DFT results

The ligand transfer F* + Sn(acac)2 → acac* + SnF(acac), which hands acac to the added Zr atom (originally bonded to 6 F) on β-ZrF4(100) carrying one extra ZrF4 formula unit (1.54 nm² surface cell) was studied in r2SCAN+rVV10 (remark: crowded by its periodic images), where its ZPE contribution to the adsorption energy of the unreacted adsorbed state equals 0 eV.
The etch step *InCl + Cl2(g) → *InCl-Cl + Cl (on 1 P), where Cl is shared with In (Cl2 splitting its Cl-Cl bond; once the site has reacted with 1 Cl2) on (110)-oriented InP with a clean surface (1.47 nm² surface cell) was studied in r2SCAN+rVV10, where its ZPE contribution to the adsorption energy of the unreacted adsorbed state equals 0.03 eV and its zero-point contribution to the reaction energy, referenced to the separated reactants and taken to the product equals 0.02 eV.
The etch step *AlCl + HCl(g) → *AlCl-Cl + H (on 1 N), where Cl is shared with Al (HCl splitting its H-Cl bond; once the site has reacted with 1 HCl) on (10-10) face of AlN with no preadsorbed species (0.93 nm² surface cell) was studied in r2SCAN+rVV10, where its ZPE(adsorbed reactant state) − ZPE(separated reactants) equals 0.03 eV.
Within r2SCAN+rVV10, the reaction Sn(NMe2)4 → Sn(NMe2)3* + NMe2* (dissociative adsorption) on uncovered (10-10) face of ZnO in the wurtzite structure (1.34 nm² surface cell) is found to have a change in the pre-reaction adsorption energy on including ZPE of 0.04 eV.